Calculations on tetragonal BiGa2Se4 (P4/nnc) with r²SCAN+rVV10 yield a Bi 6s orbital occupancy per atom of 1.9, a centroid of the occupied Bi 6s PDOS (E_VBM = 0) of -9.83 eV, a Bi 6p orbital occupancy per atom of 2.5, a centroid of the occupied Bi 6p PDOS (E_VBM = 0) of -2.39 eV, a Ga 4s orbital occupancy per atom of 1.0 and a centroid of the occupied Ga 4s PDOS (E_VBM = 0) of -6.79 eV.

With DFT (r2SCAN), we obtain for tetragonal Ti3Pd12Zn (P4/mmm) a L* value of 84, a CIE a* of 4, a CIELAB b* (+ yellow, − blue) of 3 and a C*ab of 5.

Calculations on orthorhombic Ba2Co4Ge3As (Amm2) with DFT (r2SCAN) yield a magnitude of e²qQ/h at the As site of 27.5 MHz and a highest zero-field quadrupole resonance frequency of the As nuclei of 13.8 MHz.

Calculations on rhombohedral BaCaIn2Cl6 (R3) with r²SCAN+rVV10 yield a magnitude of e²qQ/h at the Ca site of 0.913 MHz and a highest zero-field quadrupole resonance frequency of the Ca nuclei of 0.196 MHz.

With r²SCAN+rVV10, we obtain for triclinic C26H38Ge2N4 (P-1) a hole effective mass mh* at 5° from [100] of 1.5 m₀ and a mh* (5° from b) of 2.9 m₀.

Calculations on rhombohedral NaBi2FeO6 (R3) with r²SCAN+U yield a convex hull distance ΔE_hull of 27 meV/atom, a mass density of 7.30 g/cm³ and an energy of formation including the spin-orbit interaction of -1.330 eV atom⁻¹.

With DFT (r2SCAN), we obtain for rhombohedral Tm2Zn17 (R-3m) an average net Bader charge per Tm atom of 1.56 e and an average net Bader charge per Zn atom of -0.18 e.

With DFT (r2SCAN), we obtain for MgNi6In6 (Immm) a volume of 16.0 Å³/atom.

Calculations on tetragonal AgF2 (silver difluoride) (I4/mcm) with DFT (r2SCAN) yield an E_f of -1.31 eV atom⁻¹. As measured, AgF2 (Pbca) has a formation enthalpy of -1.26 eV/atom (298 K).

With r²SCAN+rVV10, we obtain for Cs3Np3ZrSe8 (R-3m) a volume of 34.6 Å³/atom.

Calculations on tetragonal NbCuSi (I4/mmm) with DFT (r2SCAN) yield a niobium electric field gradient (Vzz) of -1.82 ×10²¹ V/m², a η of the EFG at Nb of 0.00, a magnitude of e²qQ/h at the Nb site of 14.1 MHz, a highest zero-field quadrupole resonance frequency of the Nb nuclei of 2.34 MHz, a copper electric field gradient (Vzz) of -3.29 ×10²¹ V/m² and a η of the EFG at Cu of 0.37.

Calculations on tetragonal YRe4B4 (P42/nmc) with DFT (r2SCAN) yield an E_f of -0.22 eV atom⁻¹.

With DFT (r2SCAN), we obtain for trigonal K2LiRhCl6 (P-3m1) a r2SCAN Eg w/o SOC of 1.96 eV.

With r²SCAN+rVV10, we obtain for monoclinic ScPaTe4 (C2/m) an E_f of -1.13 eV atom⁻¹.

With DFT (r2SCAN), we obtain for ZrRhPtCu (Pmmm) an average atomic basin volume of zirconium from Bader analysis of 11.8 Å³, an average atomic basin volume of rhodium from Bader analysis of 17.1 Å³, an average atomic basin volume of platinum from Bader analysis of 19.7 Å³ and an average atomic basin volume of copper from Bader analysis of 12.0 Å³.

With DFT (r2SCAN), we obtain for orthorhombic AgIn5 (Cmmm) a volume of 24.2 Å³/atom.

Calculations on monoclinic LaNi2O4 (C2/c) with r²SCAN+U yield an effective mass of holes at 8° to the ab-plane normal of 2.4 m₀, a hole effective mass mh* at 8° from [100] of 7.6 m₀ and a b-axis hole effective mass of 9.8 m₀.

Calculations on the 197Au Mössbauer spectrum of MgAg2Au (F-43m) with DFT (r2SCAN) yield a quadrupole splitting (QS) at the Au site of 0.00 mm/s.

Calculations on monoclinic C7H5FO2 (fluorobenzoic acid) (P21/c) with r²SCAN+rVV10 yield an E_f of -0.43 eV atom⁻¹.

With DFT (r2SCAN), we obtain for trigonal Zr3TiC2Sb2 (P3m1) a N(EF) of 0.54 per eV per atom.

With r²SCAN + spin-orbit coupling, we obtain for triclinic Ga27As25N2 (P1) a spin-orbit split-off energy of 0.29 eV, a SOC-induced valence-band spin splitting of 0.00 meV, a valence-band spin-splitting coefficient α of 0.28 eV Å, a SOC-induced conduction-band spin splitting of 0.00 meV and a linear spin-splitting coefficient of the conduction band of 0.25 eV Å.

Calculations on Rh5Zn4Al (P4/mmm) with DFT (r2SCAN) yield an E_f of -0.61 eV atom⁻¹.

With r²SCAN+rVV10, we obtain for SnTa3Te6 (P63/mcm) a volume of 28.7 Å³/atom.

With DFT (r2SCAN), we obtain for orthorhombic Mg2PdO4 (Cmmm) a bulk modulus divided by modulus of rigidity of 1.56, a longitudinal wave velocity of 6.91 km/s, a vt of 4.06 km/s, a vm of 4.50 km/s, a Debye temperature of 606 K and a minimum lattice contribution to the thermal conductivity of 1.7 W/m-K.

Calculations on triclinic C12H14ClN5O2S (P-1) with r²SCAN+rVV10 shifted to the HSE06 gap yield a lowest photon energy with direct absorption coefficient α_dir ≥ 1 μm⁻¹ of 4.56 eV, a calculated E_onset − Eg of 0.10 eV, a lowest photon energy with direct absorption coefficient α_dir ≥ 10 μm⁻¹ of 4.85 eV, a coefficient of direct absorption for 589 nm light of 0.00 per μm and an ideal solar cell efficiency η (thickness L = 0.5 μm, direct absorption) of 0.0 %.

With DFT (r2SCAN), we obtain for monoclinic Zr2V3Si4 (P21/c) an average atomic basin volume of zirconium from Bader analysis of 13.8 Å³, an average atomic basin volume of vanadium from Bader analysis of 10.9 Å³ and an average atomic basin volume of silicon from Bader analysis of 18.4 Å³.

Calculations on tetragonal TlAcTa2O7 (P4/mmm) with r²SCAN shifted to the HSE06 gap yield a lowest photon energy with direct absorption coefficient α_dir ≥ 1 μm⁻¹ of 4.97 eV, a calculated E_onset − Eg of 1.24 eV, a lowest photon energy with direct absorption coefficient α_dir ≥ 10 μm⁻¹ of 5.57 eV, a coefficient of direct absorption for 589 nm light of 0.00 per μm and an ideal solar cell efficiency η (thickness L = 0.5 μm, direct absorption) of 0.0 %.

With hybrid DFT (HSE06), we obtain for triclinic C13H16N2O3Pd (P-1) a calculated direct gap Eg^dir of 4.17 eV and a calculated band gap in the presence of spin-orbit coupling of 4.12 eV.

With r²SCAN+rVV10, we obtain for monoclinic C14H12F2MnO6 (P21/c) an E_f of -0.59 eV atom⁻¹.

Calculations on cubic Ta3Al2C (P4132) with DFT (r2SCAN) yield a free-carrier plasma energy without interband screening of 2.20 eV, a lowest plasmon energy of 20.04 eV, a solar absorptance of an opaque sample of 45 %, a fraction of daylight transmitted by a 10-nm-thick film of 20 % and an average interband ε₂ between 800 and 2500 nm of 36.

Calculations on tetragonal Mg4PdAg3 (P4/mmm) with DFT (r2SCAN) yield a wavelength of the dip in R(λ) of 560 nm and a R_min at the reflectivity dip of 68 %.

Calculations on V3CoRu2 (P4/mmm) with DFT (r2SCAN) yield a reflectance at 450 nm of 63 %, a reflectance at 550 nm of 64 %, a reflectance at 633 nm of 62 % and a reflectance at 650 nm of 61 %.